First-principles data

Compound, Space group, System, Method, Remark, Energy of formation [eV]
scheelite WSrO4, -, "neutral tungsten-site vacancy (V_W), 24-atom cell, from the pure elements", DFT-PBEsol, -, 17.53
ordered Si0.5Ge0.5, Cm, "neutral lithium interstitial (Li_i), under -2% of biaxial strain in the (11-20) plane ({110} on the underlying cubic axes), 32-atom cell, Ge-rich", WC, doubtful: it includes the strain energy of another functional's geometry, 0.13
InSc5N6, C2/m, "neutral nitrogen-site vacancy (V_N) (next to 1 In and 5 Sc), 36-atom cell, from the pure elements", PET-OMAD-S (machine-learned potential), -, 2.95
Al3PAsSb, Cm, "neutral antimony-site vacancy (V_Sb), 36-atom cell, from the pure elements", DFT-PBE, doubtful: it includes the strain energy of another functional's geometry, 2.86
rutile MgF2, -, "neutral magnesium-site vacancy (V_Mg), 24-atom cell, F-rich", DFT-PBEsol, doubtful: it includes the strain energy of another functional's geometry, 2.28
MoRe₃S₄Te₄, R3m, "neutral antisite S on the Re sublattice, 48-atom supercell, referenced to the pure elements", DFT-PBEsol, -, 2.84
rock-salt PbTe, Fm-3m, "neutral Pb vacancy, 32-atom cell, Pb-rich", DFT-PBE, doubtful, 2.16
AlAs, I-4m2, "neutral Al vacancy, under +1.5% of biaxial strain in the (001) plane, 32-atom cell, As-rich", DFT-PBE, -, 3.13
ordered Ta0.25Nb0.75N, Pmm2, "neutral nitrogen self-interstitial (N_i), 32-atom cell, from the pure elements", PET-OMAD-S (machine-learned potential), -, 3.64
Zr6CN3, R3, "neutral nitrogen-site vacancy (V_N) (site 2 of 3), 30-atom cell, from the pure elements", DFT-r2SCAN, -, 3.92
LaNaOSe, R3m, "neutral sodium-site vacancy (V_Na), 28-atom cell, from the pure elements", DFT-r2SCAN, -, 2.66
ordered In0.5Ga0.5As0.75Sb0.25, Pm, "neutral gallium-on-arsenic antisite (Ga_As) (site 3 of 3), 32-atom cell, from the pure elements", DFT-PBE, -, 1.52